DFT results

orthorhombic CeNiSn$_{3}$ in Cmmm by DFT-r2SCAN → principal EFG component V$_{zz}$ at the Ni site -3.33 ×10²¹ V/m², asymmetry parameter of the electric field gradient at Ni 0.17, magnitude of the Ni quadrupole coupling constant 13.0 MHz, highest zero-field quadrupole resonance frequency of the Ni nuclei 6.55 MHz
tetragonal CrNi$_{2}$Rh in P4/mmm by DFT-r2SCAN → principal EFG component V$_{zz}$ at the Cr site 1.12 ×10²¹ V/m², asymmetry parameter of the electric field gradient at Cr 0.00, magnitude of the Cr quadrupole coupling constant 4.07 MHz, highest zero-field quadrupole resonance frequency of the Cr nuclei 2.04 MHz, principal EFG component V$_{zz}$ at the Ni site -1.90 ×10²¹ V/m², asymmetry parameter of the electric field gradient at Ni 0.43